DFT results

LaPtAuAl5 (space group Imm2)
functional: r2SCAN
electronic density of states N(EF) with SO coupling: 0.29 per eV per atom

Rb2Rh2USe6 (space group C2/m)
functional: r2SCAN+rVV10
electron effective mass for density of states calculations: 2.3 mₑ
CB effective density of states at room temperature: 8.6e+19 cm⁻³
energy of the next same-spin conduction band above the lowest conduction band: 0.29 eV
mh*: 40 mₑ
density of states effective mass of holes: 15 mₑ
valence-band effective DOS at room temperature: 1.4e+21 cm⁻³

KB4O6F (space group Cc)
functional: r2SCAN
volume per atom: 11.9 Å³ per atom

ZnIn2Te2Se2 (space group C2)
functional: r2SCAN+SOC
spin splitting of the valence band: 0.00 meV
valence-band linear Rashba/Dresselhaus spin-splitting coefficient: 0.27 eV Å
conduction-band spin splitting: 0.00 meV
conduction band spin splitting parameter αc: 0.24 eV Å

LaPtSn2 (space group Immm)
functional: r2SCAN
D(EF): 0.38 per eV per atom

AgMg3S4 (space group Pm-3m)
functional: r2SCAN
elastic tensor component C11: 153 GPa
elastic tensor component C12: 48.3 GPa
elastic tensor component C44: 46.8 GPa

BH3Se (space group Pmc21)
functional: r2SCAN+rVV10
heat of formation: -0.09 eV per atom

Rb2TlRhBr6 (space group Fm-3m)
functional: r2SCAN+rVV10 shifted to the HSE06 gap
linear absorption coefficient (direct transitions, 589 nm): 13 per μm
theoretical maximum power conversion efficiency of a 0.5 μm thick solar cell from direct absorption: 23.3 %